{"formula": "amorphous InGaZnO4 (cooled at 270 K/ps)", "case": "O atom (bonded to 2 Ga and 2 Zn; 3.79 Å from the defect) at an O vacancy (charge +2; the missing O was bonded to 1 Ga and 2 Zn; nearest metals Ga at 2.0 Å, Ga at 3.0 Å, Zn at 3.0 Å, Zn at 3.0 Å and Ga at 3.1 Å)", "xc": "HSE06 on r2SCAN geometries", "remark": "such values missed their lab check; a learned potential made the glass; includes a lasting rearrangement of the glass", "¹⁷O quadrupole coupling C_Q (eQV_zz/h) [MHz]": -3.18}